First-principles data

- gaseous Ga(vinyl)3⁺, doublet, cation of: trivinylgallium: ωB97X-D3(BJ) Ga Hirshfeld charge 0.60 e, least positive Hirshfeld charge on one vinyl ligand 0.00 e, most positive Hirshfeld charge on one vinyl ligand 0.38 e, Hirshfeld Nα − Nβ for the Ga atom 0.10, lowest Hirshfeld spin population on one vinyl ligand 0.02, highest Hirshfeld spin population on one vinyl ligand 0.81
- gaseous GaCl2(NH2), name: amidodichlorogallium: ωB97X-D3(BJ) Ga Hirshfeld charge 0.54 e, Hirshfeld (stockholder) charge of each Cl atom -0.21 e, Hirshfeld charge on the NH2 ligand -0.13 e
- gaseous GaMe2(SMe)⁻, doublet, anion of: (methanethiolato)dimethylgallium: ωB97X-D3(BJ) Ga Hirshfeld charge 0.05 e, Hirshfeld charge per methyl ligand -0.32 e, Hirshfeld charge on the methanethiolato ligand -0.42 e, Hirshfeld Nα − Nβ for the Ga atom 0.70, Hirshfeld spin population of each methyl group bound to the central atom 0.11, Hirshfeld spin population on the methanethiolato ligand 0.11
- gaseous GaH3(C2H4)⁺, doublet, rearranged, cation of: (ethylene)trihydridogallium: ωB97X-D3(BJ) Ga Hirshfeld charge 0.69 e, Hirshfeld Nα − Nβ for the Ga atom 0.20
- gaseous GaMe2⁺, singlet, cation of: dimethylgallium: ωB97X-D3(BJ) Ga Hirshfeld charge 0.87 e, Hirshfeld charge per methyl ligand 0.06 e
- gaseous GaMe(PH3), name: methyl(phosphine)gallium: ωB97X-D3(BJ) Ga Hirshfeld charge 0.13 e, Hirshfeld partial charge on the methyl (Me) ligand -0.26 e, phosphine ligand charge (Hirshfeld) 0.12 e
- gaseous GaBr3(CO)⁻, doublet, anion of: tribromo(carbonyl)gallium: ωB97X-D3(BJ) Ga Hirshfeld charge 0.29 e, Hirshfeld (stockholder) charge of each Br atom -0.32 e, sum of Hirshfeld atomic charges over the CO ligand -0.33 e, Hirshfeld Nα − Nβ for the Ga atom 0.17, lowest Hirshfeld spin population on a single Br atom 0.02, maximum Hirshfeld atomic spin population for Br 0.06
- gaseous GaBr2⁺, singlet, cation of: gallium dibromide: ωB97X-D3(BJ) Ga Hirshfeld charge 0.76 e, Hirshfeld (stockholder) charge of each Br atom 0.12 e